Calculated properties

monoclinic zirconium oxide, (V_O + F_O) complex, charge 0, spin 1/2, on the O site with 4 Zr at a mean 2.21 Å and the O site with 3 Zr at a mean 2.09 Å, about C1 symmetry, nucleus: Zr with 6 O at 2.06 to 2.26 Å, 3.34 Å from the atom with the most spin by r2SCAN on HSE06 geometries (remark: hardly checked against measurements for such a metal; the orbital term is left out, and may be large; the isotropic part lacks core polarization; in a test radical the isotropic part was over 25% off the all-electron value) -> anisotropic component (A∥ − A_iso)/2 of the ⁹¹Zr hyperfine tensor -4.36 MHz